r2SCAN gives pyrite-type RuS2 (Pa-3) a density of 6.14 g/cm3, a formation energy with respect to competing phases of -413 meV per atom and a cohesive energy of 4.77 eV/atom. Experiment gives it a density of 6.26 g/cm³ (laurite, 298 K, X-ray cell volume) and a cohesive energy of 4.87 eV per atom (heats of formation). r2SCAN predicts that Ac2InN3 (Pnma) has a density of 9.41 g/cm3, a formation energy with respect to competing phases of -46 meV per atom and a cohesive energy of 4.91 eV/atom. r2SCAN+rVV10 gives KSr2Ir (R-3m) a density of 3.76 g/cm3, a formation energy with respect to competing phases of 222 meV per atom, a cohesive energy of 3.04 eV/atom and a N(EF) of 0.54 per eV per atom. r2SCAN+rVV10 gives BaPbV2O7 (Cc) a density of 5.62 g/cm3, a formation energy with respect to competing phases of 19 meV per atom and a cohesive energy of 5.83 eV/atom. r2SCAN gives Li2In2AlGe2As (Cmc21) a density of 4.76 g/cm3, a formation energy with respect to competing phases of 90 meV per atom and a cohesive energy of 3.08 eV/atom. r2SCAN predicts that orthorhombic BeSiN2 (Pna21) has a density of 3.24 g/cm3, a formation energy with respect to competing phases of -143 meV per atom and a cohesive energy of 5.91 eV/atom. Measurements on it find a density of 3.24 g/cm³ (298 K, X-ray). r2SCAN+rVV10 predicts that DyTa3Se6 (P6322) has a density of 8.78 g/cm3 and a formation energy with respect to competing phases of -30 meV per atom. r2SCAN gives CuAl2-type FeSn2 a density of 8.45 g/cm3, a cohesive energy of 3.60 eV/atom and a N(EF) of 0.184 per eV per atom.